- Ga-Zn-O in the amorphous phase (Ga:Zn at. ratio 5:1), Ga atom (neighbours O at 1.84, 1.86, 1.87 and 1.94 Å; nearest metal Ga at 2.97 Å; 2.35 Å from the defect) at interstitial H (charge +1; as a hydroxyl; nearest metals Ga at 2.3 Å, Ga at 2.8 Å, Ga at 2.9 Å, Zn at 2.9 Å and Ga at 3.1 Å): LAK on r2SCAN geometries (remark: such values missed their lab check; a learned potential made the glass) nuclear quadrupole coupling constant C_Q of ⁷¹Ga -14.1 MHz, quadrupolar asymmetry 0.83
- amorphous Ga-Zn oxide (Ga:Zn = 2:1), Ga atom (bonded to 4 O; 3.12 Å from the defect) at an O vacancy holding one H (charge +1; as H on metal; the missing O was bonded to 2 Ga and 1 Zn; nearest metals Zn at 1.7 Å, Ga at 1.8 Å, Ga at 3.1 Å, Ga at 3.3 Å and Ga at 3.3 Å): r2SCAN (remark: such values missed their lab check; a learned potential made the glass) nuclear quadrupole coupling constant C_Q of ⁷¹Ga 14.6 MHz, quadrupolar asymmetry 0.53